{"compound": "ordered TiMo0.5W0.5Ge2Si2", "space_group": "#21", "method": "HSE", "formation enthalpy [eV/atom]": -0.3}
{"compound": "MgLi2Cl4", "space_group": "#65", "method": "PBEsol+D3(BJ)", "remark": "doubtful: it includes the strain energy of another functional's geometry", "formation enthalpy [eV/atom]": -2.0}
{"compound": "ZnRuNbHf", "space_group": "#139", "method": "GGA-PBEsol", "formation enthalpy [eV/atom]": -0.2}
{"compound": "MgSr2Sb2", "space_group": "#36", "method": "GGA-PBEsol", "formation enthalpy [eV/atom]": -0.9}
{"compound": "MoW2Ti2Ta", "space_group": "#38", "method": "GAM", "formation enthalpy [eV/atom]": 0.0}
{"compound": "Al8As7N", "space_group": "#216", "method": "HSE", "remark": "doubtful: it includes the strain energy of another functional's geometry", "formation enthalpy [eV/atom]": -0.6}
{"compound": "Ta2MoCB2", "space_group": "Pm", "method": "HSE", "remark": "doubtful: it includes the strain energy of another functional's geometry", "formation enthalpy [eV/atom]": -0.3}
{"compound": "Nb4SiC2P", "space_group": "#187", "method": "BEEF-vdW", "formation enthalpy [eV/atom]": -0.7}
{"compound": "Cs2SrMnI4Br2", "space_group": "I4/mmm", "method": "r2SCAN+rVV10", "formation enthalpy [eV/atom]": -1.9}
{"compound": "Ta4WMoCu2", "space_group": "Amm2", "method": "PET-OMAD-S (machine-learned potential)", "formation enthalpy [eV/atom]": 0.0}
{"compound": "cubic perovskite BaSiO3", "space_group": "Pm-3m", "method": "SCAN", "formation enthalpy [eV/atom]": -2.8, "expt.": "BaSiO3 (P212121): formation enthalpy = -1620.5 kJ/mol (298 K)"}
{"compound": "Zr2Hf2CN", "space_group": "#65", "method": "r²SCAN", "formation enthalpy [eV/atom]": -1.1}
{"compound": "Zn4AuPt3", "space_group": "#123", "method": "r2SCAN+SOC", "formation enthalpy [eV/atom]": -0.5}
{"compound": "Ag2TeI6", "space_group": "R-3", "method": "r2SCAN+D3(BJ)", "formation enthalpy [eV/atom]": -0.4}
{"compound": "Sn2PbCd3Se4Te2", "space_group": "#5", "method": "r²SCAN", "formation enthalpy [eV/atom]": -0.5}
{"compound": "PdSi2", "space_group": "#225", "method": "GGA-PBEsol", "formation enthalpy [eV/atom]": -0.3}
{"compound": "KCs2OBr", "space_group": "#123", "method": "r2SCAN+D4", "formation enthalpy [eV/atom]": -1.5}
{"compound": "PtRhTi2Ge2", "space_group": "#187", "method": "OFR2", "formation enthalpy [eV/atom]": -0.7}
{"compound": "CsScSe2", "space_group": "R3m", "method": "RPA@r2SCAN", "formation enthalpy [eV/atom]": -1.8}
{"compound": "LuLiC2O6", "space_group": "#148", "method": "GGA-PBEsol", "formation enthalpy [eV/atom]": -2.2}
{"compound": "ordered Cd0.75Zn0.25Se0.75Te0.25", "space_group": "#156", "method": "LDA", "formation enthalpy [eV/atom]": -0.5}
{"compound": "AlPt4Ti", "space_group": "#65", "method": "r2SCAN+SOC", "formation enthalpy [eV/atom]": -0.8}
{"compound": "ScAlCO", "space_group": "R-3m", "method": "MS0", "remark": "doubtful: it includes the strain energy of another functional's geometry", "formation enthalpy [eV/atom]": -1.9}
{"compound": "ordered Ba0.5Sr0.5Pd2Sn2", "space_group": "#2", "method": "LDA", "remark": "doubtful: it includes the strain energy of another functional's geometry", "formation enthalpy [eV/atom]": -0.7}